Simulation summary

According to DFT (PBEsol), Co3SeSi2S (space group R3m, #160) has a total magnetic moment per atom of 0.04 Bohr magnetons per atom. According to r²SCAN+rVV10, rhombohedral Ni3S2 has a N(E) within ~0.2 eV of EF of 0.391 states/eV per atom. At the DFT (PBEsol) level, Pt6PdSi2 (space group P-62m, #189) shows a formation energy per atom of -0.29 eV/atom. At the PET-OMat-S (machine-learned potential) level, MgS3 (space group P-421m) (remark: doubtful: it relaxed to a cell whose proportions differ from the given one's by over 8%) shows a compression modulus of 17 GPa. According to PET-MAD-S 1.6 (machine-learned potential), Hg3SbAs (space group Cmme, #67) (at 1.5 GPa) (remark: doubtful) has an atomic volume of 25.6 Å^3/atom. According to DFT-LDA, a sheet of VTeSe has a total magnetic moment per atom of 0.26 Bohr magnetons per atom. According to r2SCAN meta-GGA, HfSi5N8 (space group R-3m, #166) has a harmonic mean of the directional hole effective masses of 0.632 m0. According to PW91, cubic TaN (remark: doubtful) has a N(EF) of 0.368 states/eV per atom. According to PET-OMat-S (machine-learned potential), LaNiAg (space group P-62m, #189) has a softest optical mode frequency at q = 0 (negative if unstable) of 72.02 cm⁻¹. According to DFT (PBE), In4Ga2P3Sb3 (space group P3m1) has a formation energy per atom of -0.11 eV/atom. At the DFT-LDA level, LiNbO3-type MnSnO3 (remark: doubtful: it includes the strain energy of another functional's geometry) shows a formation energy per atom of -1.74 eV/atom. At the Tersoff (force field) level, Si3C5 (space group P-43m, #215) (-0.75% biaxial strain in the (001) plane) shows an energy difference ΔE with respect to the unstrained lattice of 18.05 meV atom⁻¹ and an average in-plane stress (σxx + σyy)/2 (tensile > 0) of -41.10 GPa. According to DFT-LDA, V3BiSb (space group R-3m, #166) (+1% biaxial strain in the (0001) plane, other dimensions held) has a N(E) within ~0.2 eV of EF of 1.092 states/eV per atom. At the DFT (PBEsol) level, Cu2ZnHfS4 (space group I-4) (+1% uniaxial strain along [110]) shows an atomic volume of 19.3 Å^3/atom. According to EAM (force field), Fe3Co2 (space group C2/m) has an atomic volume of 11.4 Å^3/atom. According to DFT (PBE), KAgBr2 (space group P-3m1) has a harmonic mean of the directional hole effective masses of 1.169 m0, a single-crystal elastic constant C11 of 32.51 GPa, a single-crystal elastic constant C12 of 19.37 GPa, a single-crystal elastic constant C13 of 16.06 GPa and a single-crystal elastic constant C33 of 41.56 GPa.